## K2Ni(SO4)2·6H2O(010) slab (space group #14), outermost layer O, subsurface H, from the bulk band edges
HSE06 results
valence band maximum below the vacuum level: 7.54 eV

## PdF2-type MgF2(110) slab, outermost layer F, subsurface Mg2F2, from the bulk band edges
r2SCAN results
valence band maximum below the vacuum level: 9.13 eV

## Sr3Te2Se(10-11) slab (space group #164), outermost layer half a layer of Se, subsurface Sr, from the bulk band edges
HSE06 results
valence band maximum below the vacuum level: 5.13 eV

## InGa3As4 (space group P-43m), (210) surface, ending in As over 2 Ga, from the bulk band edges
r2SCAN+rVV10 results
valence band maximum below the vacuum level: 4.88 eV

## In2Se3(010) slab (space group #9), outermost layer InSe2, subsurface Se, from the bulk band edges
r2SCAN+rVV10 results
valence band maximum below the vacuum level: 5.60 eV

## ZnCdTeSe(001) slab (space group #9), outermost layer Zn (out of CdZn), subsurface TeSe, from the bulk band edges
HSE06 results
valence band maximum below the vacuum level: 5.71 eV

## ThSe2(001) slab (space group #62), outermost layer Se, subsurface Th, from the bulk band edges
r2SCAN+rVV10 results
valence band maximum below the vacuum level: 4.82 eV

## LiLa2SbO6 (space group P21/c), (10-1) surface, ending in O over O and O, from the bulk band edges
r2SCAN results
valence band maximum below the vacuum level: 6.48 eV

## Ag2PbO2 (space group C2/c), (11-1) surface, ending in half a plane of Ag over PbO, from the bulk band edges
HSE06 results
valence band maximum below the vacuum level: 5.22 eV

## MnBaO2Se(010) slab (space group #63), outermost layer Se, subsurface Ba, from the bulk band edges
r2SCAN results
valence band maximum below the vacuum level: 5.32 eV

## Sr3W2O9 (space group C2/c), (110) surface, ending in half a plane of O over O, W, SrO, half a plane of O and SrO, from the bulk band edges
HSE06 results
valence band maximum below the vacuum level: 7.44 eV

## TlKBr4(101) slab (space group #52), outermost layer Br, subsurface Tl, Br, Br, Br and K, from the bulk band edges
HSE06 results
valence band maximum below the vacuum level: 8.57 eV

## Bi2CaO4(10-1) slab (space group #12), outermost layer O, subsurface O and Bi, from the bulk band edges
HSE06 results
valence band maximum below the vacuum level: 6.78 eV

## Ni3Ca2O8(110) slab (space group #12), outermost layer O, subsurface O and Ca, from the bulk band edges
r2SCAN+U results
valence band maximum below the vacuum level: 5.75 eV

## Cd2TeSe(01-18) slab (space group #160), outermost layer Cd2TeSe, subsurface Cd2TeSe, from the bulk band edges
HSE06 results
valence band maximum below the vacuum level: 5.72 eV

## Cu2InGaS4 (space group I-4), (102) surface, ending in S over Cu2InGaS2, from the bulk band edges
r2SCAN results
valence band maximum below the vacuum level: 5.30 eV

## Ce2N2Se(01-11) slab (space group #164), outermost layer N, subsurface Ce, from the bulk band edges
HSE06 results
valence band maximum below the vacuum level: 5.32 eV

## As2O5(100) slab (space group #92), outermost layer O, subsurface O and As, from the bulk band edges
r2SCAN results
valence band maximum below the vacuum level: 9.88 eV

## YBiO3 (space group Pnma), (010) surface, ending in half a plane of BiO over O, from the bulk band edges
HSE06 results
valence band maximum below the vacuum level: 5.25 eV

## B1 BaO(110) slab, outermost layer half a layer of BaO, subsurface BaO, from the bulk band edges
HSE06 results
valence band maximum below the vacuum level: 3.78 eV
expt.: BaO (Fm-3m): ionisation energy = 5 eV (photoemission threshold)

## BaFeSi4O10 (space group P21212), (001) surface, ending in Ba over 2 O, from the bulk band edges
r2SCAN+U results
valence band maximum below the vacuum level: 3.46 eV

## Cd3MgO4(110) slab (space group #215), outermost layer MgCdO2, subsurface O, from the bulk band edges
r2SCAN results
valence band maximum below the vacuum level: 5.90 eV

## wurtzstannite ZnCu2GeS4(010) slab, outermost layer Cu2S2, subsurface ZnGeS2, from the bulk band edges
r2SCAN results
valence band maximum below the vacuum level: 5.06 eV

## ullmannite-type IrSbSe(110) slab (space group #198), outermost layer Se, subsurface Ir2SbSe, from the bulk band edges
HSE06 results
valence band maximum below the vacuum level: 5.47 eV